Computed values

formula, symmetry, case, theory, result
Br2 La2 Si1, "R-3m, #166", -, RPA@r2SCAN, E_f -1.6 eV per atom
K2 Pd1 Se2, "Cmc21, #36", with the lattice vectors of K2PdS2, PBEsol, lowest photon energy hν with α ≥ 10 μm⁻¹ 1.818 eV; n at 589 nm 3.487; n at 193 nm 1.797; extinction coefficient at 193 nm 1.152